Simulation summary

| formula | space group | functional | C44 [GPa] | polycrystalline Poisson's ratio ν (Hill average) | speed of sound (longitudinal, polycrystalline) [km s⁻¹] | transverse sound velocity vt of the polycrystalline aggregate [km s⁻¹] | θD from elastic constants [K] |
|---|---|---|---|---|---|---|---|
| stannite SnZnAg2S4 | - | vdW-DF-cx | 22.64 | 0.382 | 4.211 | 1.843 | 217.7 |
| Cs2AgAuCl2Br4 | I4/mmm | PET-OMat-S+D3(BJ) (machine-learned potential) | 2.78 | 0.345 | 2.199 | 1.070 | 112.1 |